Simulation summary

rev-vdW-DF2 gives the reaction AlH(CH3)2Cl* + NiCl* → AlH(CH3)Cl* + Ni(CH3)Cl* on the Al-terminated Ni2Al3(10-11) surface (remark: this method puts whole depositions too far uphill) a ΔE of reaction with adsorbates at infinite separation of -0.20 eV. r2SCAN+rVV10//rev-vdW-DF2 predicts that the decomposition of SiH2I2* to SiHI2* + H* over Co/Si-terminated CoSi(100) in the presence of preadsorbed atomic chlorine (8.5 atoms/nm²) (surface cell area 1.17 nm²) (remark: not checked against measurements; the surface itself rearranges; it may split as it lands; the layer rearranges into a higher form than its reference, and a lower one may exist; the slab's lower magnetic state isn't used) has a ΔE of reaction with adsorbates at infinite separation of 1.10 eV. r2SCAN+rVV10//rev-vdW-DF2 predicts that the decomposition of chemisorbed or physisorbed RuH2(PF3)4 to surface-bound RuH(PF3)4 and H on Al/Ru-terminated RuAl(110) (remark: this method puts whole depositions too far uphill; a pose with a barely broken bond is lower; the slab's lower magnetic state isn't used) has a ΔE of reaction with adsorbates at infinite separation of -2.56 eV. optB88-vdW//rev-vdW-DF2 gives the reaction Ti(Cp)* → Ti(cyclo[CCHCHCHCH])* + H* on Si/Ti-terminated Ti5Si3(0001) (remark: this method puts whole depositions too far uphill; the program warned about an electronic state) a ΔE of reaction with adsorbates at infinite separation of -0.58 eV. optB88-vdW//rev-vdW-DF2 gives SiH3Cl(ads) → SiH3(ads) + Cl(ads) on Si-terminated NbSi2(10-12), N(CH3)2-precovered at 3.9 nm⁻² (surface cell area 1.53 nm²) (remark: not checked against measurements; an adsorbed state may be short-lived; the surface itself rearranges) a ΔE of reaction with adsorbates at infinite separation of -0.64 eV. rev-vdW-DF2 on r2SCAN+rVV10 geometries gives the reaction Si-O + H2S → Si-SH + H-O of one molecule with one Si-O bond in a-Si2N2O (scissile bond of 1.63 Å chosen to give a low-energy transition structure, attacked Si center bearing 3 O and 1 N, departing O 2-fold coordinated by Si with a bond angle of 122°) (remark: the same calculation in r2SCAN+rVV10 missed its lab check on reaction energies; a learned potential made the glass; the attacked bond doesn't fully break) a ΔE_r with respect to the isolated gas molecule and the empty glass host (exothermic if < 0) of 0.29 eV. r2SCAN+rVV10 predicts that the etch step (*Ge)(*Si)(*SiCl)GeCl + Cl(g) → (*Ge)(*SiCl)GeCl2 + *Si• (Cl• breaking the Ge-Si back bond, from the Ge side) on Si0.5Ge0.5(100)(2×1) with one Cl per dimer atom (at a site where one Ge atom starts bonded to Cl at 2.16, Si at 2.41, Si at 2.47, Ge at 2.44 Å, 1.22 nm² cell) (remark: not checked against measurements; its electronic state is in doubt; one random arrangement of the alloy; other bonds change too; without the halogen atom's spin-orbit coupling) has an energy of reaction, separated reactants to product of -1.29 eV. RPBE//rev-vdW-DF2 gives the reaction HF* → F* + H* on Ru(0001) precovered with 11.8 F per nm² (1.02 nm² cell) (remark: not checked against measurements; an adsorbed state may be short-lived) a ΔE of reaction with adsorbates at infinite separation of 1.09 eV. r2SCAN on r2SCAN+rVV10 geometries gives the reaction P=O + H2 → P(H)-OH of one molecule with one P=O bond in BPSG dielectric containing three boron and two phosphorus atoms per 14 silicon atoms (represented by Si28B6P4O75) (averaged over 3 representative bonds) (remark: the same calculation in r2SCAN+rVV10 missed its lab check on reaction energies; the glass is a bond-switching model) a ΔE_r with respect to the isolated gas molecule and the empty glass host (exothermic if < 0) of 0.76 eV. RPBE//rev-vdW-DF2 gives Ta(N(CH3)2)4(NH3)* → Ta(N(CH3)2)3(NH3)* + N(CH3)2* over N-terminated ε-TaN(10-11) (remark: this method puts whole depositions too far uphill) a ΔE of reaction with adsorbates at infinite separation of -2.52 eV. RPBE//r2SCAN+rVV10 predicts that the reaction C(CH3)3* → H* + CH2C(CH3)2(g) (β-hydride elimination; the group's β H atom goes to the Ga atom that bore the alkyl) at a threefold atom at the trench's edge and the dimer atom that it bears (Ga-C(CH3)3 and bare As) on β2(2×4) reconstruction of otherwise bare GaAs(001) (2.55 nm² surface cell) (remark: not checked against measurements) has an E_rxn to fully separated products of 0.42 eV, a ΔE_rxn (adsorbed products, before desorption) of 0.69 eV and a desorption energy E_des (gaseous product) of -0.27 eV. r2SCAN on r2SCAN+rVV10 geometries predicts that the reaction Nb-O + HCl → Nb-Cl + H-O of one molecule with one Nb-O bond in a-Nb2O5 (for one representative 1.9 Å Nb–O bond, attacked Nb coordinated by 6 O, leaving O by 3 Nb, at 106° and 131° to the breaking bond) (remark: the same calculation in r2SCAN+rVV10 missed its lab check on reaction energies; a learned potential made the glass; other bonds change too; the search is unsure in glasses with a metal; the molecule falls apart with no barrier; the attacked bond doesn't fully break; includes a lasting rearrangement of the glass) has a ΔE_r with respect to the isolated gas molecule and the empty glass host (exothermic if < 0) of 0.59 eV. r2SCAN+rVV10//rev-vdW-DF2 gives CH3NCCH* → CH3N* + CHC* on the Sc/Si-terminated ScSi(010) surface (lattice parameters c < a < b) (remark: not checked against measurements) a ΔE of reaction with adsorbates at infinite separation of 0.93 eV. rev-vdW-DF2 gives the elementary step MoCl4(ads) + SiCl3(ads) → MoCl3(ads) + SiCl4(ads) on Mo/Si-terminated tetragonal MoSi2(110) (remark: this method puts whole depositions too far uphill) a ΔE of reaction with adsorbates at infinite separation of 0.85 eV. RPBE//r2SCAN+rVV10 predicts that the reaction O-H* + (O)2Zr(C5H5)(NMe2)* → (O)3Zr(C5H5)* + HNMe2 (later ligand exchange; following O-H* + ZrCp(NMe2)3 → O-Zr(C5H5)(NMe2)2* + HNMe2 and then O-H* + O-Zr(C5H5)(NMe2)2* → (O)2Zr(C5H5)(NMe2)* + HNMe2; the grafted Zr is bonded to three O of the surface) on α-Al2O3(0001) bearing 15.3 bridging OH per nm² (hydroxylated) (1.37 nm² supercell) (remark: not checked against measurements; the proton has already passed before the step; the starting fragment isn't quite the equation's) has an energy of the separated products relative to the initial state of -0.10 eV, a reaction energy with the products still adsorbed of 0.13 eV and a desorption energy of the gaseous byproduct of -0.23 eV. r2SCAN+rVV10 predicts that the etch step (*Si)2(*SiF)Si• + SF4(g) → (*Si)2(*SiF)SiF + SF3(g) (the dangling bond taking F from SF4) on dimerized Si(100)-(2×1) with one terminal Si-F bond per dimer atom (1.18 nm² surface cell) (remark: not checked against measurements; a structure isn't fully relaxed) has an energy of the separated products relative to the separated reactants of -1.63 eV and a desorption energy E_des of the volatile product of 0.20 eV.